Simulation summary

Formula  Space group  Case  Method  Remark  Result
cubic diamond (carbon)  -  Sn–O complex (Sn_C–O_C), Q = +1, S = 1/2, point group ~Cs  PBEsol on HSE06 geometries  -  total spin population on the C atoms 0.89 electrons; total spin population on the O atoms 0.09 electrons; total spin population on the Sn atoms 0.02 electrons
4H-silicon carbide  -  Nb atom occupying a Si lattice site (Nb_Si), 4H host, S = 1/2 center on the quasi-cubic silicon lattice site, net charge 0, near-C1 geometry  r2SCAN on HSE06 geometries  not fully relaxed  total spin population on the C atoms 0.16 electrons; total spin population on the Nb atoms 0.67 electrons; total spin population on the Si atoms 0.18 electrons
monoclinic zirconium dioxide  -  Ga–C complex (Ga_Zr–C_O), +2 charge state, spin-1/2, at the O site with 3 Zr neighbors at an average distance of 2.09 Å, near-C1 symmetry  HSE06 hybrid DFT  -  total spin population on the C atoms 0.48 electrons; total spin population on the Ga atoms 0.03 electrons; total spin population on the O atoms 0.29 electrons; total spin population on the Zr atoms 0.20 electrons
β-silicon nitride  P6₃/m, #176  Mg–C complex (Mg_Si–C_Si), -1 charge state, S = 1/2, symmetry close to C1  r2SCAN on HSE06 geometries  -  total spin population on the C atoms 0.00 electrons; total spin population on the Mg atoms 0.00 electrons; total spin population on the N atoms 0.98 electrons; total spin population on the Si atoms 0.02 electrons